First-principles data

rev-vdW-DF2 predicts that ordered PtS$_{0.75}$Se$_{1.25}$ (P3m1, No. 156) (under biaxial strain of +2.4% in the (0001) plane) has a V/N of 19.8 Å³ per atom.